[PET-OMAD-S (machine-learned potential)] tetragonal Ni₂CoSi₆(100) (I4/mmm), film thickness 7.6 Å: γ_surf = 1.60 J m⁻²
[r²SCAN] tetragonal BiNa(110) (P4/mmm), film thickness 7.2 Å (remark: doubtful: it includes the strain energy of another functional's geometry): γ_surf = 0.41 J m⁻²
[LAK] Na2LiF3 (P-3m1), (10-10) surface, 11.0 Å film (remark: doubtful: it includes the strain energy of another functional's geometry): γ_surf = 0.89 J m⁻²
[SevenNet-l3i5 (machine-learned potential)] orthorhombic TiHfN(010) (Cmmm), film thickness 11.2 Å: γ_surf = 1.63 J m⁻²
[PBEsol] Pb3CdTe4 (C2/m), (100) surface, 7.3 Å film: γ_surf = 0.48 J m⁻²
[r²SCAN] orthorhombic TaTiSi₄(010) (Amm2), film thickness 5.3 Å: γ_surf = 2.04 J m⁻²
[r²SCAN] orthorhombic MoVTi₂N₂(100) (Imm2), film thickness 4.0 Å: γ_surf = 1.89 J m⁻²
[PET-OMat-S (machine-learned potential)] CaAl2Ge2 (P-3m1), (10-11) surface, 13.0 Å film: γ_surf = 0.86 J m⁻²
[PET-OMat-S (machine-learned potential)] orthorhombic AlFeF₅(100) (Immm), film thickness 9.0 Å: γ_surf = 0.68 J m⁻²
[PBE] Fe3Co (Cmmm), (010) surface, 8.1 Å film: γ_surf = 2.38 J m⁻²
[r²SCAN] tetragonal CaC₂(001) (I4/mmm), film thickness 6.3 Å: γ_surf = 0.70 J m⁻²
[r²SCAN] tetragonal WIn₂O₆(001) (P4₂/mnm), film thickness 14.5 Å: γ_surf = 1.40 J m⁻²
[PBE] hexagonal Mo₃NaSe₃(0001) (P6₃/m), film thickness 4.5 Å (remark: doubtful: it includes the strain energy of another functional's geometry): γ_surf = 0.93 J m⁻²
[PBEsol] trigonal Gd₂O₂Se(101̄1) (P3̄m1), film thickness 6.0 Å: γ_surf = 1.47 J m⁻²
[MACE-MPA-0 (machine-learned potential)] monoclinic Al₅NiCo(010) (Cm), film thickness 4.2 Å: γ_surf = 1.33 J m⁻²
[PBE] rutile (TiO₂), (100) surface plane, film thickness 6.9 Å (remark: doubtful: it includes the strain energy of another functional's geometry): γ_surf = 0.71 J m⁻²; vs lab value: TiO2 (rutile, P42/mnm): mean surface energy 2.2 J/m² (calorimetry)
[PBE] cubic RuMo(110) (Pm3̄m), film thickness 13.2 Å (remark: doubtful: the cells may differ in a second way, such as a distortion that only some of them made, so their differences needn't come from the stated change): γ_surf = 1.09 J m⁻²
[MACE-MPA-0 (machine-learned potential)] alpha-quartz SiO₂(0001), film thickness 7.3 Å: γ_surf = 2.20 J m⁻²; vs lab value: SiO2 (quartz, P3121): mean surface energy 0.78 J/m² (powder)
[PBE] tetragonal NiMo(110) (P4/mmm), film thickness 7.4 Å (remark: doubtful: it includes the strain energy of another functional's geometry): γ_surf = 2.45 J m⁻²
[revPBE+D3] AlSb(110), film thickness 10.9 Å (remark: doubtful: it includes the strain energy of another functional's geometry): γ_surf = 0.74 J m⁻²
[PBE] rutile VO₂(100), film thickness 9.2 Å: γ_surf = 0.45 J m⁻²
[r²SCAN] trigonal Ge₂SiC(112̄0) (P3m1), film thickness 7.1 Å: γ_surf = 0.76 J m⁻²
[LDA] CaF2-type NiSi₂(111), film thickness 9.4 Å (remark: doubtful: it includes the strain energy of another functional's geometry): γ_surf = 1.29 J m⁻²
[PBE] rhombohedral Ag₄SrAs₂(101̄1) (R3̄m), film thickness 7.9 Å: γ_surf = 0.84 J m⁻²